Compound  Symmetry  Theory  Result
In4N3P  Cc  MS0  mean atomic volume 17.9 Å^3/atom
ZnMnCa2O2SeS  No. 156  HSE06  maximum local spin moment 4.449 μ_B